Computed values

Crystal & System & Theory & Remark & Result \\
\hline
a Si vacancy near the interface of SiO2 on Si0.75Ge0.25(001) strained to Si & 0.9 Å into the Si0.75Ge0.25 from interface 1, at a site bonded to 2 O + 2 Si & hybrid DFT (HSE06) & one site in one model; the defect moves or rebonds away from this site; includes a wider rearrangement of the stack; not converged with the cell's size; this method missed its lab check & vertical transition level relative to the valence band maximum of Si$_{0.75}$Ge$_{0.25}$, q = 0 → -1 0.77 eV; reorganisation energy released in charge state -1 after vertical charge transition from 0 0.13 eV; vertical transition level relative to the valence band maximum of Si$_{0.75}$Ge$_{0.25}$, q = -1 → 0 0.53 eV; reorganisation energy released in charge state 0 after vertical charge transition from -1 0.12 eV; configuration-coordinate difference ΔQ between the 0 and -1 charge states 2.2 amu^½ Å \\
H at an interstitial site near the interface between HfO$_{2}$/SiO$_{2}$ and strained Si$_{0.75}$Ge$_{0.25}$(001) (in-plane lattice parameter of Si) & depth 1.3 Å into a-SiO$_{2}$ above interface 1, the upper Si$_{0.75}$Ge$_{0.25}$(001) face, Si coordination 1 at charge +1 and 1 at charge -1 & hybrid DFT (HSE06) & one site in one model; one charge is only metastable; its rebonding leaves an atom further out short of a bond; this method missed its lab check; includes rebonding & vertical transition level relative to the valence band maximum of Si$_{0.75}$Ge$_{0.25}$, q = 0 → -1 1.03 eV; reorganisation energy released in charge state -1 after vertical charge transition from 0 1.21 eV; configuration-coordinate difference ΔQ between the 0 and -1 charge states 18.8 amu^½ Å \\